First-principles data

Crystal  Space group  Method  400–700 nm absorption cross section per volume of a sphere in water in the small-particle limit [μm²/μm³]  700–1350 nm absorption cross section per volume of a sphere in water in the small-particle limit [μm²/μm³]
Ca2Ru2As2N  C2/m  r2SCAN  16  5.8
Sc3Pd4Ge4  Immm, orthorhombic  r2SCAN  13  4.5
C24H12Cl4N4O2S8  P-1, triclinic  r²SCAN+rVV10  4.7  2.1
Cu12ZnGe3  P4/mmm  r2SCAN  26  1.5